Calculations on V(Te)^{0} (site 2 of 4) in monoclinic Cs1 Te4 in P21/c, #14 (40-atom supercell, Cs-rich conditions) with HSE06 (remark: doubtful: it includes the strain energy of another functional's geometry) yield a formation enthalpy of 0.00 eV.

With PET-MAD-S 1.6 (machine-learned potential), we obtain for a neutral As-on-Sb antisite (site 2 of 5) in In6AsSb5 in P4mm (24-atom cell, from the pure elements) a formation enthalpy of 0.05 eV.

Calculations on V(C)^{0} (site 3 of 4) in trigonal C3 Ta2 Ti1 in P-3m1, #164 (pure-element reservoirs, 48-atom supercell) with GGA-PBEsol yield a formation enthalpy of 0.78 eV.

Calculations on a neutral Zr-on-Mg antisite (14-fold site) in Mg3ZrCu4 in R-3m (32-atom cell, from the pure elements) with r2SCAN+SOC (remark: doubtful: it includes the strain energy of another functional's geometry) yield a formation enthalpy of 0.11 eV.

With LDA, we obtain for Vac(Al)^{0} (13-fold site) in tetragonal Al3 Ni2 V1 in P4/mmm, #123 (pure-element reservoirs, 24-atom supercell) (remark: doubtful: it includes the strain energy of another functional's geometry) a formation enthalpy of 3.37 eV.

Calculations on C(i)^{0} in tetragonal Al2 Cu1 Zr1 in P4/mmm, #123 (pure-element reservoirs, 32-atom supercell) with LDA (remark: doubtful: it includes the strain energy of another functional's geometry) yield a formation enthalpy of 0.56 eV.

With HSE06, we obtain for Al(Hf)^{0} (next to 4 Al and 8 Hf) in tetragonal ordered Hf3In0.5Al0.5 in P4/mmm, #123 (pure-element reservoirs, 32-atom supercell) (remark: doubtful: it includes the strain energy of another functional's geometry) a formation enthalpy of -0.48 eV.

With GGA-PBEsol, we obtain for V(Ga)^{0} (site 5 of 6) in triclinic Ga6 In1 Sb7 in P1, #1 (pure-element reservoirs, 28-atom supercell) a formation enthalpy of 1.99 eV.

Calculations on a neutral Nb vacancy (site 5 of 7) in Nb13Rh3 in Amm2 (32-atom cell, Nb-rich) with r2SCAN+D3(BJ)-ATM (remark: doubtful: it includes the strain energy of another functional's geometry) yield a formation enthalpy of 3.42 eV.

Calculations on V(N)^{0} (2-fold site) in monoclinic Ba1 Cl1 N3 in P21/m, #11 (pure-element reservoirs, 30-atom supercell) with SevenNet-0 (machine-learned potential) yield a formation enthalpy of -0.46 eV.

With r²SCAN, we obtain for Sr(Pd)^{0} (site 1 of 4) in orthorhombic As1 P2 Pd3 Sr2 in Immm, #71 (pure-element reservoirs, 32-atom supercell) a formation enthalpy of 0.91 eV.

Calculations on H(i)^{0} in monoclinic Cd1 Hg3 S5 Zn1 in Cm, #8 (pure-element reservoirs, 30-atom supercell) with r²SCAN (remark: doubtful) yield a formation enthalpy of 1.16 eV.

Calculations on a neutral Pt vacancy in PtNi2Si3 in R3m (24-atom cell, from the pure elements) with HSE06 (remark: doubtful: it includes the strain energy of another functional's geometry) yield a formation enthalpy of 1.96 eV.

With GGA-PBEsol, we obtain for V(Pd)^{0} (next to 3 Tl and 6 Y) in trigonal Pd1 Tl1 Y1 in P31m, #157 (pure-element reservoirs, 27-atom supercell) a formation enthalpy of 1.85 eV.

Calculations on a neutral As vacancy (site 1 of 2) in Sc5TiAs6 in C2/m (36-atom cell, from the pure elements) with PET-MAD-S 1.6 (machine-learned potential) yield a formation enthalpy of 3.56 eV.

With SevenNet-l3i5+D3(BJ) (machine-learned potential), we obtain for V(Au)^{0} in monoclinic Au2 Mg1 O4 in C2/c, #15 (pure-element reservoirs, 28-atom supercell) a formation enthalpy of 2.63 eV.